GaNb8 (No. 69) by DFT-HSE06 -> volume 17.6 Å³ per atom